DFT results

[rev-vdW-DF2 with HSE06 band edges] YAl₃N₄ (Cm, no. 8), cadmium substituting for yttrium (Cd_Y), chemically ordered alloy, elemental reservoirs (Δμi = 0 for all species) (remark: not checked against measurements): formation energy with Fermi level in mid gap = 3.67 eV, most stable charge with Fermi level in mid gap = -1 e
[r²SCAN ΔSCF] amorphous In-Ga-Zn oxide (In:Ga:Zn = 3:1:1), In atom (with a share of the trapped electrons; neighbours O at 2.21, 2.23, 2.29 and 2.42 Å; nearest metal In at 3.22 Å; 1.77 Å from the defect) at an O vacancy (charge 0; the missing O was bonded to 4 In; nearest metals In at 1.8 Å, In at 2.1 Å, In at 2.4 Å, In at 2.6 Å and In at 3.8 Å) (remark: not checked against measurements; a learned potential made the glass): core-level In 3d binding-energy shift (relative to its element's mean in the defect-free film) = -0.14 eV
[HSE06 ΔSCF on r²SCAN+rVV10 geometries] clean Ge(100)-p(2×2) surface with asymmetric dimers, N atom (bonded to 2 C and Sn; one of 2 alike) of intact adsorbed Sn(NMe2)4, areal coverage of 0.78 per square nanometer (remark: its lab check passed, but had no case like this; at best metastable, as a reacted form is lower; less sure, as electrons probably drifted into a level that the hole pulls down): core-level N 1s binding energy (from the vacuum level of the adsorbate-free surface, calibrated to one measured line) = 403.37 eV
[r²SCAN on HSE06 geometries] ordered Hf₀.₅Zr₀.₅O₂ (Pc, no. 7), carbon–titanium complex (C_O–Ti_Hf), polar orthorhombic phase, Hf and Zr in alternate (001) planes, charge +1, spin 1/2, on the O site with 2 Hf and 1 Zr at a mean 2.11 Å, about C1 symmetry, nucleus: Ti with 6 O at 1.96 to 2.33 Å and 1 C at 2.02 Å, part of the defect, 2.02 Å from the atom with the most spin (remark: not checked against measurements; this charge is never the stable one): quadrupole coupling eQVzz/h of ⁴⁷Ti = -52.7 MHz
[transition-state theory on r²SCAN+rVV10] bare Cu(100), reaction SiH2Cl2 → SiH2Cl* + Cl* (dissociative adsorption), 1.01 nm² cell (remark: this method missed its lab check on barriers): log10 of the rate constant of crossing the barrier in s⁻¹ (from the adsorbed state, 100 °C) = 10.0, log10 of the rate constant of crossing the barrier in s⁻¹ (from the adsorbed state, 200 °C) = 10.6, log10 of the rate constant of crossing the barrier in s⁻¹ (from the adsorbed state, 300 °C) = 11.0, log10 of the rate constant of crossing the barrier in s⁻¹ (from the adsorbed state, 400 °C) = 11.2
[RPBE//rev-vdW-DF2] reaction Al(CH₃)₃* + CuI* → Al(CH₃)₃I* + Cu* on Al/Cu-terminated η2-CuAl(001) (axes b < c < a) (remark: further bonds break past the saddle): activation barrier from the separately adsorbed reactants = 1.53 eV
[HSE06 hybrid DFT] a Si vacancy near the interface of pseudomorphic Si0.5Ge0.5 on Si(001), 4.8 Å into the Si from interface 1, at a site bonded to 4 Si (remark: one site in one model; shallow levels aren't counted): stable charge with the Fermi level at the VBM of Si0.5Ge0.5 = 0.00 e, stable charge with the Fermi level at the CBM of Si0.5Ge0.5 = -2 e
[HSE06 ΔSCF on r²SCAN+rVV10 geometries] clean m-HfO₂(1̄11), C atom (bonded to 2 O and C, and to O of the surface) of intact adsorbed EtCOOH, areal coverage of 0.76 per square nanometer (remark: its lab check passed, but had no case like this; at best metastable, as a reacted form is lower; a bond of the surface opens): core-level C 1s binding energy (from the vacuum level of the adsorbate-free surface, calibrated to one measured line) = 294.46 eV
[r²SCAN+rVV10] initially bare Rh(100), after adsorbing 13.9 H per nm², reaction 1/2 H2(g) → H(surface), 1.15 nm² cell (remark: this method missed its lab check; its electronic state is in doubt; r2SCAN+rVV10's magnetism here may be an artefact): mean reaction energy (from zero up to this coverage) = -0.61 eV, mean reaction energy (from 10.5 per nm² up to this coverage) = -0.56 eV
[r2SCAN meta-GGA] amorphous oxide with a metal composition of In:Ga:Zn = 2:1:3, O atom (bonded to 3 In at 2.05 to 2.08 Å), melt-quench model no. 5, without defects (remark: such values missed their lab check; a learned potential made the glass): quadrupole coupling C_Q of ¹⁷O = 5.76 MHz, field-gradient asymmetry η = 0.10
[HSE06-D3(BJ)//r²SCAN+rVV10] hydroxylated monoclinic ZrO2(-111), with 4.5 bridging OH per nm², reaction O-H* + (O)2Zr(NMe2)2* → (O)3Zr(NMe2)* + HNMe2 (later ligand exchange; following O-H* + Zr(NMe2)4 → O-Zr(NMe2)3* + HNMe2 and then O-H* + O-Zr(NMe2)3* → (O)2Zr(NMe2)2* + HNMe2; the grafted Zr is bonded to four O of the surface), 1.33 nm² cell (remark: r2SCAN+rVV10 missed its lab check on barriers; may be largely strain; the path ends above the lowest product, and the step's own rise may be far lower): overall barrier (largest rise from any state to a later one, desorption included) = 1.80 eV
[HSE06 at r²SCAN's lattice] indium phosphide, interstitial oxygen (Oᵢ), charge 0, C1 but nearly Cs symmetry, local vibrational mode: the 3rd highest of 5 found about its light atoms, mostly of atoms other than the defect's O (remark: the defect has a further local mode, which wasn't calculated; may lie within the host's longitudinal optical band): harmonic wavenumber (64-site cell, one k-point) = 362 cm-1